Relaxed structures from a DFT study of F on O's site next to F on O's site in HfSiO4 (I41/amd)

They can include metastable forms, forms that only their symmetry keeps from distorting, and reference structures, such as a clean host or a free molecule. Many lattices were held, and may come from another functional. Learned potentials proposed many of the starting structures, and made any amorphous part.

A supercell with the defect (2 F, 30 Hf, 118 O and 30 Si atoms, charge +1, net moment 1 μB), relaxed in HSE06:
180
Lattice="9.8718 3.2906 8.9562 3.2906 -9.8718 -8.9562 -3.2906 9.8718 -8.9562" pbc="T T T"
O 0.001 0.433 -16.757
Si 0.002 1.646 -15.674
O 1.23 -1.642 -15.255
O 1.217 1.643 -14.593
Hf 3.285 1.645 -14.175
O 3.324 -0.438 -13.753
O 0.004 3.721 -13.098
Si 3.296 -1.656 -12.671
Hf -0.003 1.642 -12.686
O 2.084 -4.93 -12.277
O 2.075 1.637 -12.277
O 4.501 1.691 -12.264
O 4.483 -1.69 -11.553
O 2.068 -1.65 -11.607
Si 3.298 -4.936 -11.197
Si 3.282 1.645 -11.19
Hf -0.012 4.933 -11.198
O -0.003 0.433 -10.783
O 6.593 0.433 -10.798
O -0.008 2.858 -10.784
O 6.58 2.871 -10.779
O 3.302 -6.152 -10.117
O 3.293 -3.731 -10.104
O 3.294 0.424 -10.117
O 3.276 2.852 -10.103
Hf 3.298 -8.23 -9.704
Hf 3.268 -1.651 -9.691
Si -0.002 1.646 -9.702
Si 6.584 1.64 -9.705
Hf 3.281 4.917 -9.71
O 5.366 -1.661 -9.261
O 1.204 -1.648 -9.284
O -1.22 4.938 -9.293
O 1.202 4.93 -9.305
O 5.368 4.951 -9.284
O 5.383 -4.947 -8.621
O 1.211 1.639 -8.619
O 5.368 1.637 -8.627
O 7.794 1.647 -8.622
O -1.219 8.228 -8.613
Hf 3.325 -4.941 -8.226
Si 6.582 -1.653 -8.179
Hf 3.291 1.639 -8.207
Si -0.002 4.938 -8.213
Si 6.59 4.935 -8.211
O 3.246 6.13 -7.852
O 3.294 -7.011 -7.8
O 3.285 -2.868 -7.794
O 3.283 -0.438 -7.799
O 3.29 3.715 -7.794
O 6.585 -2.868 -7.111
O 6.585 -0.432 -7.117
O 0.003 3.727 -7.129
O 6.577 3.725 -7.128
O 0.009 6.155 -7.133
O 6.631 6.152 -7.135
Hf 6.595 -4.946 -6.708
Si 3.286 -1.65 -6.717
Hf 0.005 1.647 -6.718
Hf 6.583 1.648 -6.716
Si 3.283 4.944 -6.733
Hf 0.014 8.224 -6.704
F 4.563 7.731 -6.418
O 2.113 -4.942 -6.311
O 4.525 -4.938 -6.306
O 2.077 1.643 -6.306
O 4.505 1.645 -6.309
O 8.666 1.65 -6.309
O 2.175 8.225 -6.343
O 4.501 4.974 -5.651
O 2.069 -1.652 -5.638
O 4.5 -1.645 -5.638
O 8.662 -1.643 -5.635
O 8.662 4.937 -5.634
O 2.083 4.963 -5.635
Si 3.324 -4.938 -5.217
Hf 6.582 -1.645 -5.223
Si 3.292 1.653 -5.226
Si 9.879 1.652 -5.226
Hf 0.002 4.936 -5.227
Hf 6.587 4.933 -5.227
Si 3.361 8.3 -5.224
O 6.588 -6.149 -4.813
O 6.589 -3.722 -4.804
O -0.009 0.431 -4.808
O 6.582 0.436 -4.814
O 0.008 2.861 -4.814
O 6.578 2.862 -4.815
O 0.025 7.017 -4.815
O 6.582 7.018 -4.82
O 3.293 2.875 -4.153
O 3.291 -3.722 -4.145
O 9.876 -3.698 -4.136
O 3.288 0.44 -4.143
O 9.872 0.439 -4.144
O 9.871 2.863 -4.144
O 3.289 7.113 -4.106
F 2.792 9.502 -4.029
Si 6.583 -4.938 -3.728
Hf 3.28 -1.641 -3.739
Hf 9.877 -1.625 -3.733
Si 0 1.649 -3.73
Si 6.578 1.648 -3.734
Hf 3.293 4.951 -3.748
Si 6.546 8.231 -3.736
O 1.194 -1.657 -3.33
O 5.358 -1.641 -3.337
O 7.796 -1.634 -3.329
O 1.224 4.946 -3.32
O 5.363 4.948 -3.327
O 7.789 4.936 -3.322
O 5.364 -4.944 -2.653
O 1.214 1.646 -2.65
O 5.366 1.649 -2.65
O 7.763 8.232 -2.655
O 5.317 8.276 -2.666
O 7.796 -4.94 -2.643
O 7.79 1.648 -2.649
Si 6.574 -1.64 -2.268
Hf 9.873 -4.898 -2.219
Hf 3.291 1.643 -2.242
Hf 9.866 1.654 -2.242
Si 6.576 4.941 -2.241
Hf 3.26 8.182 -2.135
O 3.273 -2.861 -1.835
O 9.867 -2.841 -1.816
O 3.275 -0.435 -1.835
O 9.87 -0.42 -1.825
O 3.301 3.716 -1.836
O 3.299 6.135 -1.815
O 6.569 -2.857 -1.188
O 6.564 -0.437 -1.173
O 6.578 3.727 -1.157
O 6.567 6.157 -1.162
O 6.576 10.303 -1.153
Si 3.264 -1.647 -0.756
Hf 6.584 1.654 -0.751
Si 9.865 -1.625 -0.738
Si 3.307 4.911 -0.742
Hf 6.584 8.232 -0.741
O 11.088 -4.937 -0.342
O 2.085 1.64 -0.333
O 4.514 1.628 -0.327
O 8.651 1.646 -0.338
O 4.495 8.21 -0.318
O 4.489 -1.647 0.318
O 11.095 -1.636 0.336
O 4.515 4.921 0.341
O 8.657 4.934 0.337
O 8.658 -1.625 0.353
Hf 6.534 -1.671 0.644
Si 9.858 1.641 0.748
Hf 6.588 4.93 0.75
Hf 6.58 11.519 0.749
Si 3.297 1.635 0.751
O 6.626 0.386 1.176
O 6.587 2.833 1.164
O 6.585 7.011 1.159
O 6.579 9.439 1.155
O 3.304 0.422 1.837
O 9.851 0.419 1.826
O 3.295 2.849 1.832
O 9.854 2.848 1.837
Hf 9.996 -1.655 2.224
Si 6.582 1.615 2.245
Si 6.584 8.227 2.239
O 5.376 4.942 2.655
O 7.801 4.944 2.656
O 5.369 1.65 3.331
O 7.8 8.236 3.319
O 7.774 1.629 3.361
Hf 9.867 1.649 3.733
Si 6.588 4.973 3.731
O 9.85 -0.449 4.105
O 6.581 3.762 4.823
Hf 6.565 1.772 5.246
O 8.637 1.629 5.641
O 8.656 4.944 6.305
Si 9.86 1.64 6.718
O 9.868 2.858 7.793
